DFT results

CuGaSeS (#9) was studied in LDA, where its bulk elastic modulus equals 85 GPa.

Within LDA, Sr2CaMgO4 (I-4m2) is found to have a hole effective mass (harmonic mean over directions) of 1.068 m_0.

Within PBEsol, Ga2Al3N5 (Imm2) (at 15 GPa) is found to have a minimum optical phonon frequency ω_min at the Γ point (imaginary modes negative) of 129.2 cm^-1, a mean phonon thermal conductivity κph at a temperature of 300 K of 129.6 W m⁻¹ K⁻¹ and an isotropic average of the lattice thermal conductivity tensor at 300 K in the absence of isotopic disorder of 138.7 W m⁻¹ K⁻¹.

Within MACE-MPA-0 (machine-learned potential), BaSr3Zn2As2Sb2 (#6) is found to have a V/N of 32.7 A^3/atom.

Within r2SCAN+D3(BJ), InGa3Te2Se2 (R3m) (+1% biaxial strain in the (0001) plane, other dimensions held) is found to have an E_strain of 1.779 meV/atom and an avg. in-plane stress (+ = tension) of 0.972 GPa.

VIrGe (#216) was studied in PBEsol, where its bulk elastic modulus equals 205 GPa.

orthorhombic BeSiN2 was studied in PBEsol, where its minimum optical phonon frequency ω_min at the Γ point (imaginary modes negative) equals 287.5 cm^-1, its mean clamped-ion dielectric constant equals 4.602 and its isotropically averaged refractive index n(λ → ∞) equals 2.145.

Within MS0, La4Pd2Zn2BC (#139) is found to have a density of states within about 0.2 eV of the Fermi energy of 0.568 states/eV per atom.

Hg4ZnS2Te3 (#160) was studied in PBEsol, where its minimum optical phonon frequency ω_min at the Γ point (imaginary modes negative) equals 15.84 cm^-1.

Within PET-OMat-S (machine-learned potential), BaZn3Al (#107) is found to have a Voigt–Reuss–Hill shear modulus of 18.69 GPa, a Young's modulus E in the Hill approximation of 48.74 GPa, a single-crystal elastic constant C11 of 84.76 GPa, a single-crystal elastic constant C12 of 10.49 GPa, a single-crystal elastic constant C13 of 31.71 GPa and a single-crystal elastic constant C33 of 56.14 GPa.

Within r2SCAN+D3(BJ), Sr2Ca2SiGeO8 (C2) is found to have a V/N of 14.2 A^3/atom.

Within PET-MAD-S 1.6 (machine-learned potential), InGaS2 (#46) is found to have a Voigt–Reuss–Hill shear modulus of 19.12 GPa, a Young's modulus E in the Hill approximation of 48.23 GPa, a highest zone-center phonon frequency of the computed cell of 391.9 cm^-1, a Poisson's ratio (Voigt–Reuss–Hill average) of 0.261, a longitudinal acoustic velocity (polycrystalline average) of 3.736 km/s and a speed of sound (shear waves, polycrystal) of 2.124 km/s.